DFT results

Calculations on cubic boron monoarsenide with r²SCAN yield a magnetization M of 0.00 Bohr magnetons per atom. Calculations on NaBaLaWO$_{6}$ (Pnnn, No. 48) with r²SCAN yield a magnetization M of 0.00 Bohr magnetons per atom. With r²SCAN, we obtain for Hf2NbIn (Cmcm) a magnetization M of 0.00 Bohr magnetons per atom. Calculations on grattarolaite (Fe$_{3}$O$_{3}$(PO$_{4}$)) with r²SCAN+U yield a magnetization M of 0.00 Bohr magnetons per atom. Calculations on PuHg$_{8}$ (I4/mmm, No. 139) with r²SCAN yield a magnetization M of 0.00 Bohr magnetons per atom. Calculations on TmBiO$_{3}$ (R3c, No. 161) with r²SCAN (remark: 4f moments left out) yield a magnetization M of 0.00 Bohr magnetons per atom. Calculations on CaY2O4 (Cmce) with HSE yield a magnetization M of 0.00 Bohr magnetons per atom. Calculations on Co$_{7}$Pt$_{6}$ (R$\bar{3}$m, No. 166) with r²SCAN yield a magnetization M of 1.24 Bohr magnetons per atom. With HSE, we obtain for Cu$_{2}$ZnSiSe$_{3}$S (Cm, No. 8) a magnetization M of 0.00 Bohr magnetons per atom. With r²SCAN, we obtain for Ti$_{4}$Al$_{5}$ (I4/mmm, No. 139) a magnetization M of 0.00 Bohr magnetons per atom. Calculations on lithium samarium double molybdate (LiSmMo$_{2}$O$_{8}$) (P1, No. 1) with HSE (remark: 4f moments left out) yield a magnetization M of 0.00 Bohr magnetons per atom. With r²SCAN+U, we obtain for TmCrO4 (I41/amd) (remark: 4f moments left out) a magnetization M of 0.17 Bohr magnetons per atom. With r²SCAN+rVV10, we obtain for Dy$_{4}$Tl$_{5}$ (P6$_{3}$/mcm, No. 193) (remark: 4f moments left out) a magnetization M of 0.00 Bohr magnetons per atom. Calculations on Cu$_{2}$SnTeS$_{2}$ (Cmc2$_{1}$, No. 36) with r²SCAN+rVV10 yield a magnetization M of 0.00 Bohr magnetons per atom. Calculations on GdPd$_{2}$Al$_{3}$ (P6/mmm, No. 191) with r²SCAN (remark: the magnetic order is undecided) yield a magnetization M of 0.00 Bohr magnetons per atom. With HSE, we obtain for LiNb$_{2}$O$_{5}$ (C2/m, No. 12) a magnetization M of 0.00 Bohr magnetons per atom. With r²SCAN, we obtain for Ho2Ta2C3 (C2/m) (remark: 4f moments left out) a magnetization M of 0.00 Bohr magnetons per atom. With r²SCAN, we obtain for Ba2YCu2CoO7 (Ima2) a magnetization M of 0.01 Bohr magnetons per atom. With r²SCAN+rVV10, we obtain for CdAl4As4Se (Cm) a magnetization M of 0.00 Bohr magnetons per atom. Calculations on PbHgSe (Cmme, No. 67) with r²SCAN+rVV10 yield a magnetization M of 0.00 Bohr magnetons per atom. Calculations on LiTi$_{2}$O$_{4}$ (C2/m, No. 12) with r²SCAN yield a magnetization M of 0.00 Bohr magnetons per atom. With r²SCAN, we obtain for NaNi$_{4}$H$_{8}$ (I$\bar{4}$m2, No. 119) a magnetization M of 0.00 Bohr magnetons per atom. With r²SCAN+rVV10, we obtain for Hg$_{2}$CdS$_{3}$ (Cc, No. 9) a magnetization M of 0.00 Bohr magnetons per atom. Calculations on ZnMoN$_{2}$ (P6$_{3}$mc, No. 186) with r²SCAN yield a magnetization M of 0.00 Bohr magnetons per atom. Calculations on Ba$_{2}$Tl (I4/mmm, No. 139) with vdW-DF3-opt2 yield a magnetization M of 0.00 Bohr magnetons per atom. With r²SCAN, we obtain for HfMnGe (P-62m) a magnetization M of 0.94 Bohr magnetons per atom. With r²SCAN+U, we obtain for Mg$_{3}$Nb$_{2}$O$_{8}$ (C2/c, No. 15) a magnetization M of 0.00 Bohr magnetons per atom. With r²SCAN, we obtain for NbW$_{2}$C$_{2}$ (R$\bar{3}$m, No. 166) a magnetization M of 0.00 Bohr magnetons per atom. With r²SCAN, we obtain for Ba$_{2}$Pb$_{3}$O$_{8}$ (C2/m, No. 12) a magnetization M of 0.00 Bohr magnetons per atom. With r²SCANh, we obtain for LiNb$_{8}$O$_{10}$ (I4$_{1}$/amd, No. 141) a magnetization M of 0.00 Bohr magnetons per atom. Calculations on Cu$_{2}$ZnSiTeS$_{3}$ (P1, No. 1) with r²SCAN yield a magnetization M of 0.00 Bohr magnetons per atom. With r²SCAN, we obtain for hafnium dioxide (HfO$_{2}$) (P4$_{2}$/nmc, No. 137) a magnetization M of 0.00 Bohr magnetons per atom.